Computed values

When Rb$_{2}$LuGaBr$_{6}$ in R$\bar{3}$ is calculated with HSE, the computed minimum direct energy gap is 4.363 eV.
When Sr$_{2}$LiSi in Amm2 is calculated with GGA-PBEsol, the electron-phonon resistivity at 300 K is 89.6 micro-ohm cm.